ordered WS0.5Se0.75Te0.75 in P3m1 by rVV10 (remark: doubtful: the gap is so narrow that the bands may be crossed or inverted) -> calculated minimum direct energy gap 0.017 eV